DFT results

Q: What does PBEsol give for Ta₂IrC₂ (I4/mmm, #139)?
A: The magnetic moment is 0.0 μB per atom.

Q: What does r2SCAN+rVV10 give for a (110) slab of ordered ZnSn₀.₅Si₀.₅N₂ (Pna2₁, #33)?
A: The surface formation energy is 1.7 J m⁻².

Q: What does r2SCAN+rVV10 give for aluminium tantalate (C2/m, #12)?
A: The modulus of rigidity (G) is 87 GPa and the elastic modulus is 229 GPa.

Q: What does r2SCAN+U give for Mg₅NiPt₂O₈ (P4/mmm, #123)?
A: The cell volume per atom is 11 Å^3/atom.

Q: What does r2SCAN+U give for kagome-staircase nickel orthovanadate (remark: the magnetic order is undecided)?
A: The magnetic moment is 0.2 μB per atom.

Q: What does a learned potential, on a structure that the potential relaxed and DFT didn't give for CoSi₄ (P4/mmm, #123)?
A: The V_MLIP (MLIP-relaxed geometry, not DFT-relaxed) is 14.01 Å^3/atom, the MLFF formation energy E_form of the MLFF-optimised structure without DFT re-optimisation is -0.097 eV per atom and the energy relative to competing phases from a machine-learning potential, on a geometry optimized with the potential but not with DFT is 138 meV/atom.

Task: estimate the the study of a defect (r2SCAN, along one configuration coordinate) result for the point defect K_Sr in SrLa₂Se₄ (I-42d, #122).
Answer: full width at half maximum of the defect emission at 300 K 0.46 eV and Huang–Rhys parameter S of the defect center 38.2

Task: estimate the r2SCAN result for a (001) slab of EuCo₂B₂ (I4/mmm, #139).
Answer: CH₄ adsorption energy ΔE_ads in the molecular state from r2SCAN -0.17 eV